Computed values

(110) rock-salt ScN surface, 16.0 Å thick / PBE / E_surf 2.64 J/m²
KAgIn2Se2 (space group P-3m1), (11-20) surface, 8.1 Å film / PBE / E_surf 0.15 J/m²
WP2 (space group Cmc21), (010) surface, 11.2 Å film / RPBE (remark: doubtful: it includes the strain energy of another functional's geometry) / E_surf 1.24 J/m²
(100) MoTi surface (space group Cmmm), 7.9 Å thick / LDA (remark: doubtful: it includes the strain energy of another functional's geometry) / E_surf 2.77 J/m²
(100) SiO2 surface (space group I41/amd), 3.5 Å thick / rigid-ion Morse (force field) / E_surf 1.90 J/m² [experiment: SiO2 (amorphous): mean surface energy = 0.259 J/m² (296 K, surface enthalpy, dried precipitated silica gel, heat of solution calorimetry)]
orthorhombic PtSi (space group Pnma), (100) surface, 8.5 Å film / RPBE (remark: doubtful: it includes the strain energy of another functional's geometry) / E_surf 1.38 J/m²
(001) MgO surface, 10.5 Å thick / r2SCAN / E_surf 1.10 J/m² [experiment: surface energy = 1.2 J/m² (rock-salt, (001) face)]
(11-20) ordered Cd0.5Hg0.5Te surface (space group P3m1), 9.2 Å thick / optB86b-vdW (remark: doubtful: it includes the strain energy of another functional's geometry) / E_surf 0.27 J/m²
Ni2GeSi (space group Pmm2), (110) surface, 9.0 Å film / PBEsol / E_surf 0.98 J/m²
(100) ordered GaP0.4As0.6 surface (space group Imm2), 3.9 Å thick / PET-OMAD-S+D3(BJ) (machine-learned potential) / E_surf 0.88 J/m²
(100) CoHgPd2O4 surface (space group C2/m), 11.8 Å thick / LDA / E_surf 2.00 J/m²
Co2NiSi6 (space group I4/mmm), (101) surface, 11.1 Å film / PBEsol (remark: doubtful: it includes the strain energy of another functional's geometry) / E_surf 1.95 J/m²
(100) ordered Hf0.5Ti0.5B surface (space group Pmn21), 9.4 Å thick / PBE (remark: doubtful: it includes the strain energy of another functional's geometry) / E_surf 2.90 J/m²
(11-20) In3PAsSb surface (space group P3m1), 8.7 Å thick / SevenNet-l3i5 (machine-learned potential) / E_surf 0.35 J/m²
(100) ordered CdSe0.5Te0.5 surface (space group Pmn21), 8.9 Å thick / r2SCAN / E_surf 0.25 J/m²
(100) Al2NiCo surface (space group P21), 13.7 Å thick / PET-OMat-S (machine-learned potential) / E_surf 1.83 J/m²